First-principles data

DFT (r2SCAN) gives VTiHf2As2 [P-4m2] a V/N of 16.7 Å³/atom.

DFT (r2SCAN) predicts that Ca3CTe [I4/mmm] has a ΔE_f of -0.61 eV/atom.

DFT (r2SCAN) predicts that Sc4O [Cmce] has a G of 41 GPa and a Young's modulus (Y) of 106 GPa.

DFT (r2SCAN) predicts that a BaO2Cl(100) slab [P-4m2] (remark: perhaps lowered by a distortion) has a surface energy γ of 0.23 J/m².

DFT (r2SCAN) predicts that the (112) surface of Sc5Co4Pd6Al4Sb [I-4] has a surface energy γ of 1.72 J/m².

r2SCAN+U predicts that VBaSi2O6 [I4/m] has a computed smallest direct gap of 2.00 eV.

DFT (r2SCAN) gives InCuPt2 [I4/mmm] a V/N of 15.4 Å³/atom.

DFT (r2SCAN) gives gadolinium aluminate perovskite an energy by which the lowest altermagnetic ordering is favored over its best non-AM competitor of -0.9 meV per magnetic atom.